{"formula": "filled skutterudite SnCo4Sb12", "case": "neutral V_Co, 34-atom cell", "xc": "r²SCAN", "mean outward displacement of first-shell atoms from the defect site [Å]": 0.047, "largest atomic shift in the host crystal [Å]": 0.808}
{"formula": "tetragonal BiSc8Sb5", "sg": "I-4, #82", "case": "Pb_Sb (site 1 of 2), 1 in 10", "xc": "MS2", "remark": "doubtful: it includes the strain energy of another functional's geometry", "energy of substitution [eV]": 1.07}
{"formula": "TiRu", "case": "(110) film, about 9 Å thick, with Fe for the outermost Ti", "xc": "PBEsol", "theoretical electronic band gap [eV]": 0.00}
{"formula": "tetragonal IrCoLaGe2(100) surface", "sg": "I-4m2, #119", "case": "6.1 Å film", "xc": "HSE06", "remark": "doubtful: it includes the strain energy of another functional's geometry", "γ_surf [J/m2]": 1.71}
{"formula": "Ir3FeRu", "case": "(001) surface slab, about 10 Å thick (on the ordered crystal's own axes), with Pd for the outermost Ir", "xc": "BEEF-vdW", "DOS within ~0.2 eV of E_F [states/eV per atom]": 1.274, "spin polarization near E_F [%]": 4.40, "largest single-site spin moment (m_max) [μB]": 2.215}
{"formula": "Pt2Pd9Cu", "sg": "P4/mmm", "xc": "r²SCAN", "DOS within ~0.4 eV of E_F [states/eV per atom]": 1.436}
{"formula": "Mn2FeCo", "sg": "Pmm2", "case": "Al substituting for Fe, 1 in 8", "xc": "r²SCAN", "a [Å]": 2.441, "lattice parameter b [Å]": 3.902, "c lattice constant [Å]": 4.290, "mean dopant–neighbour distance over the 12 closest atoms [Å]": 2.489, "change in cell volume per atom [%]": 1.165}
{"formula": "triclinic GaAl3S2Se4", "sg": "P1, #1", "xc": "PET-MAD-S 1.6 (machine-learned potential)", "mean atomic volume [Å^3/atom]": 24.3}
{"formula": "V2Pd9Bi", "sg": "P4/mmm", "case": "neutral V-on-Pd antisite (site 2 of 4), 24-atom cell", "xc": "r²SCAN", "mean outward displacement of first-shell atoms from the defect site [Å]": 0.004, "largest atomic shift in the host crystal [Å]": 0.086}
{"formula": "monoclinic Sr6N2OF3", "sg": "C2/m, #12", "xc": "SevenNet-0 (machine-learned potential)", "Voigt–Reuss–Hill shear modulus [GPa]": 30.13, "VRH-averaged elastic modulus E [GPa]": 77.54, "Poisson's ratio ν_H in the Hill approximation": 0.287, "polycrystalline P-wave velocity [km s⁻¹]": 4.706, "aggregate shear-wave velocity V_S [km s⁻¹]": 2.573, "Debye temperature Θ_D from the average sound velocity [K]": 319.8}
{"formula": "monoclinic Bi3Ba2SbO8", "sg": "Cm, #8", "xc": "r2SCAN+D3(BJ)", "electron effective mass [m_0]": 0.45}
{"formula": "rhombohedral RuNbZr3", "sg": "R3m, #160", "xc": "PBEsol", "DOS within ~0.4 eV of E_F [states/eV per atom]": 0.936, "energy relative to the composition-weighted average of Zr4Ru and Nb4Ru in their R-3m forms [meV per atom]": 4.612}
{"formula": "Ba3Ni2O6", "sg": "I4/mmm", "xc": "PBEsol", "softest optical mode frequency at q = 0 (negative if unstable) [1/cm]": 66.47}
{"formula": "cubic Al7Ag", "sg": "Fm-3m, #225", "case": "Li_Ag, 1 in 4", "xc": "r²SCAN", "a [Å]": 8.015, "mean dopant–neighbour distance over the 12 closest atoms [Å]": 2.810, "change in cell volume per atom [%]": -0.170}
{"formula": "Sr2AgZn4Ga3", "sg": "P-4m2", "case": "neutral Zn interstitial, 30-atom cell, from the pure elements", "xc": "r²SCAN", "defect formation energy [eV]": 1.45}
{"formula": "monoclinic PtZrSSe3", "sg": "Cm, #8", "case": "2D sheet, 1 layer", "xc": "sX-LDA", "theoretical minimum vertical band gap [eV]": 1.154}